Computed values

Task: estimate the ωB97X-D3(BJ) result for Rh(CH2CHCH2)(CO) + H2S → RhH(CH2CHCH2)(SH)(CO) (gas phase, oxidative addition).
Answer: Hirshfeld charge on Rh in the product 0.31 e

Task: estimate the ωB97X-D3(BJ) result for Rh(CH2CHCH2)(CO) + GeH4 → RhH(CH2CHCH2)(GeH3)(CO) (gas phase, oxidative addition) (remark: the bond is only partly broken in the product).
Answer: Hirshfeld charge on Rh in the product 0.18 e